Formula	Space group	System	Method	Remark	Result
IGZO (InGaZnO4)	P2/m	Zn_Ga–V_Ga pair, with its cations ordered, net spin 3 μB at charge +1 and 2 μB at charge 0, in a metastable form at charge +1	DFT (r2SCAN)	the same atoms are lower as another defect; one charge would lose its carrier to a band	mass-weighted displacement ΔQ between the charge states (+1/0) 3.88 amu^½ Å; largest displacement of an atom between the charge states (+1/0) 0.70 Å
hydroxylated α-cristobalite SiO2(101) (single silanols, 4.9 OH/nm²)	-	band of the antisymmetric Hf-Cl stretch of Cl bonded to Hf (mixed with the skeletal bend at Si bonded to four O; 2 modes per cell) at the reacting site after the step Si-O-H* + HfCl4 → Si-O-HfCl3* + HCl (earlier: SiCl4 binds at O-H and loses Cl as HCl, then H2O replaces the grafted group's Cl with OH, releasing HCl (three times)), 1.6 nm² cell	DFT (PBEsol)	not checked against measurements; the product may have lower forms; less sure, as it couples to atoms that were held	infrared intensity (per cell, field normal to the surface) 6.3 km/mol